First-principles data

According to r²SCAN, triclinic TiSnF6 (space group P1) has a formation energy per atom of -3.20 eV/atom.
At the r²SCAN level, a (11-20)-oriented rhombohedral Hf2IrAl3 surface (space group R-3m) shows an E_vac − EF of 4.24 eV.
At the r²SCAN level, orthorhombic LuSc2Ir3 (space group Cmmm) (no spin) shows a formation energy per atom of -1.07 eV/atom.
At the HSE level, ZnBe4Te4Se (space group R3m) (temperature: 300) shows a lattice contribution to the thermal conductivity at 300 K, maximum over all directions (Boltzmann transport, HSE06) of 36.39 W m⁻¹ K⁻¹, a directionally averaged lattice thermal conductivity κL of the isotopically pure crystal at 300 K from the HSE06 phonon BTE of 37.56 W m⁻¹ K⁻¹, a relative weight of the four-phonon channel in the scattering of phonons that carry heat, from HSE06-based Boltzmann transport at 300 K of 8.0 %, a Λ50 at 300 K (phonon BTE, HSE06) of 132.3 nm, an aa component of the lattice thermal conductivity tensor at 300 K (phonon Boltzmann equation, DFT-HSE06) of 36.39 W m⁻¹ K⁻¹ and a κ_lat along the b axis at 300 K from the phonon Boltzmann equation in HSE06 of 36.39 W m⁻¹ K⁻¹.